DFT results

compound	symmetry	method	remark	result
Hg2SeTe	R-3m	GGA-PBE	-	mean atomic volume 26.7 Å3/atom
MoTiSe4	P-6m2	GFN1-xTB (tight binding)	doubtful: it relaxed to a cell whose proportions differ from the given one's by over 8%	density of states within about 0.2 eV of the Fermi energy 0.321 states/eV per atom
Sn2CdMnO6	R3	MACE-MPA-0 (machine-learned potential)	-	bulk modulus 139 GPa
NbSi6C7	R3m	GGA-PBE	-	density of states within about 0.4 eV of the Fermi energy 0.178 states/eV per atom